DFT results

Q: What does r²SCAN give for La₂Pd₆BAs (R-3m)?
A: The permittivity at 633 nm (ε1) is 1.2 and the permittivity at 633 nm (ε2) is 19.

Q: What does r²SCAN give for Ag₂Au₅Al (Pbam)?
A: The permittivity at 633 nm (ε1) is -15 and the permittivity at 633 nm (ε2) is 9.7.

Task: estimate the r²SCAN result for Au₇ZnIn₂Sb₂ (I4/mmm).
Answer: permittivity at 633 nm (ε1) -22 and permittivity at 633 nm (ε2) 18

Task: estimate the r²SCAN result for La₅Rh₃In₂ (I2₁3).
Answer: permittivity at 633 nm (ε1) 6.0 and permittivity at 633 nm (ε2) 16